DFT-r2SCAN predicts that the neutral copper vacancy in wurtzite-stannite Cu2CdSiS4 (copper chemical potential at its upper limit) has a formation energy before relaxation of 0.70 eV.

DFT-r2SCAN predicts that the neutral tungsten vacancy in W3Si4 (I4/mmm, tetragonal) (in the tungsten-rich limit, 4e position at fractional coordinates 0, 0, 0.29) has a formation energy before relaxation of 3.84 eV and a net magnetic moment change Δμ of 0.0 Bohr magnetons.

DFT-r2SCAN gives a neutral Ca vacancy in CaRhSn2 (Cmcm) (Ca-rich) a formation energy before relaxation of 2.77 eV and a net magnetic moment change Δμ of 0.0 Bohr magnetons.

r²SCAN+rVV10 gives the neutral praseodymium vacancy in PrSbTe (P4/nmm, tetragonal) (praseodymium chemical potential at its upper limit) a formation energy before relaxation of 6.62 eV and a change in total magnetization ΔM (4f moments not counted) of 0.0 Bohr magnetons.

DFT-r2SCAN predicts that a neutral O vacancy in Sr3(BO3)P (P63/mmc) (O-rich) has a formation energy before relaxation of 6.67 eV and a net magnetic moment change Δμ of 0.0 Bohr magnetons.

DFT-r2SCAN predicts that a neutral C vacancy in Ti2V2C3 (C2/m) (site 2a at 0 0 0, C-rich) has a formation energy before relaxation of 2.33 eV and a net magnetic moment change Δμ of 0.0 Bohr magnetons.

DFT-r2SCAN gives the neutral arsenic vacancy in chalcopyrite CdSiAs2 (arsenic chemical potential at its upper limit) a formation energy before relaxation of 3.20 eV.

DFT-r2SCAN gives the neutral lanthanum vacancy in La2ZrS5 (Pnma, orthorhombic) (lanthanum chemical potential at its upper limit) a formation energy before relaxation of 9.17 eV.

r²SCAN+rVV10 gives the neutral silver vacancy in BaAgSb (P63/mmc, hexagonal) (silver chemical potential at its upper limit) a formation energy before relaxation of 0.32 eV.

DFT-r2SCAN gives the neutral zinc vacancy in MgZn7Se8 (F-43m, cubic) (Zn-rich growth, Wyckoff site 4b at x = 0.5, y = 0.5, z = 0.5) a formation energy before relaxation of 3.96 eV.

DFT-r2SCAN predicts that the neutral manganese vacancy in G-phase MnAl12 (manganese chemical potential at its upper limit) has a formation energy before relaxation of 2.62 eV and a net magnetic moment change Δμ of 1.7 Bohr magnetons.

DFT-r2SCAN gives the neutral tin vacancy in Ir6Sn5B2 (P-62m, hexagonal) (3g (0.6, 0, 0.5), tin-rich growth) a formation energy before relaxation of 2.17 eV and a net magnetic moment change Δμ of 0.0 Bohr magnetons.

DFT-r2SCAN predicts that the neutral lanthanum vacancy in La3RhIn5 (P-62m, hexagonal) (lanthanum chemical potential at its upper limit) has a formation energy before relaxation of 3.74 eV and a net magnetic moment change Δμ of 0.0 Bohr magnetons.

DFT-r2SCAN predicts that the neutral silicon vacancy in NiPtSi2 (P21/m, monoclinic) (in the silicon-rich limit, 2e position at fractional coordinates 0.16, 0.25, 0.92) has a formation energy before relaxation of 1.37 eV and a net magnetic moment change Δμ of 0.0 Bohr magnetons.

DFT-r2SCAN gives the neutral germanium vacancy in Ti4GeSi7 (P-1, triclinic) (germanium chemical potential at its upper limit) a formation energy before relaxation of 1.15 eV and a net magnetic moment change Δμ of 0.0 Bohr magnetons.

r²SCAN+rVV10 predicts that the neutral lead vacancy in PbSnTe2 (R-3m, rhombohedral) (lead chemical potential at its upper limit) has a formation energy before relaxation of 1.33 eV and a net magnetic moment change Δμ of 0.0 Bohr magnetons.

DFT-r2SCAN gives the neutral carbon vacancy in Zr4C2BiP (P-6m2, hexagonal) (carbon chemical potential at its upper limit) a formation energy before relaxation of 3.11 eV and a net magnetic moment change Δμ of 0.0 Bohr magnetons.

DFT-r2SCAN gives the neutral indium vacancy in Ti2InN MAX phase (indium chemical potential at its upper limit) a formation energy before relaxation of 2.04 eV and a net magnetic moment change Δμ of 0.0 Bohr magnetons.

DFT-r2SCAN predicts that a neutral Si vacancy in Ni3AuSi6 (R-3m) (site 6c at 0 0 0.21, Si-rich) has a formation energy before relaxation of 1.32 eV and a net magnetic moment change Δμ of 0.0 Bohr magnetons.

DFT-r2SCAN predicts that the neutral bismuth vacancy in sillenite-type Bi12TiO20 (bismuth chemical potential at its upper limit) has a formation energy before relaxation of 8.35 eV and a net magnetic moment change Δμ of 1 Bohr magnetons.

r²SCAN+rVV10 predicts that the neutral barium vacancy in Ba3Zn2As4 (C2/m, monoclinic) (Wyckoff position 2a at (0, 0, 0), Ba-rich limit) has a formation energy before relaxation of 4.12 eV and a net magnetic moment change Δμ of 0.0 Bohr magnetons.

DFT-r2SCAN gives the neutral scandium vacancy in Sc5TiCu6 (Immm, orthorhombic) (Wyckoff 4j, x = 0.5, y = 0, z = 0.16, scandium-rich growth) a formation energy before relaxation of 2.55 eV and a net magnetic moment change Δμ of 0.0 Bohr magnetons.

r²SCAN+rVV10 predicts that the neutral arsenic vacancy in In2SbAs (I-42d, tetragonal) (arsenic chemical potential at its upper limit) has a formation energy before relaxation of 2.70 eV.

DFT-r2SCAN predicts that the neutral carbon vacancy in Nb4AlC3 (P63/mmc, hexagonal) (Wyckoff position 2a at (0, 0, 0), C-rich limit) has a formation energy before relaxation of 0.88 eV and a net magnetic moment change Δμ of 0.0 Bohr magnetons.

DFT-r2SCAN predicts that a neutral F vacancy in AlF3 (Cmcm) (site 4c at 0 0.03 0.25, F-rich) has a formation energy before relaxation of 7.31 eV and a net magnetic moment change Δμ of 1 Bohr magnetons.

DFT-r2SCAN gives the neutral sulfur vacancy in CuB2S4O16 (P-1, triclinic) (Wyckoff 2i, x = 0.09, y = 0.42, z = 0.75, sulfur-rich growth) a formation energy before relaxation of 13.32 eV and a net magnetic moment change Δμ of -2 Bohr magnetons.

DFT-r2SCAN predicts that the neutral cobalt vacancy in Co6GaAl5 (Cmmm, orthorhombic) (cobalt-rich environment, crystallographic site 4k at (x, y, z) = (0, 0, 0.25)) has a formation energy before relaxation of 1.26 eV and a net magnetic moment change Δμ of 1.2 Bohr magnetons.

DFT-r2SCAN predicts that the neutral fluorine vacancy in Ba2Cu5F14 (C2/c, monoclinic) (8f (0.03, 0.07, 0.64), under fluorine-rich growth conditions) has a formation energy before relaxation of 4.08 eV and a net magnetic moment change Δμ of 1 Bohr magnetons.

r²SCAN+rVV10 predicts that the neutral aluminum vacancy in GaAl3Sb4 (P-43m, cubic) (aluminum chemical potential at its upper limit) has a formation energy before relaxation of 3.33 eV.

r²SCAN+rVV10 gives a neutral As vacancy in SbAs3Se6 (P21/m) (site 2e at 0.91 0.25 0.15, As-rich) a formation energy before relaxation of 2.52 eV.

DFT-r2SCAN gives a neutral Pt vacancy in A15 Nb3Pt (Pm-3n) (Pt-rich) a formation energy before relaxation of 4.96 eV and a net magnetic moment change Δμ of 0.0 Bohr magnetons.

DFT-r2SCAN gives the neutral titanium vacancy in Ti2GeSi3 (Pmmn, orthorhombic) (Wyckoff position 2a at (0.25, 0.25, 0.14), Ti-rich limit) a formation energy before relaxation of 3.14 eV and a net magnetic moment change Δμ of 0.0 Bohr magnetons.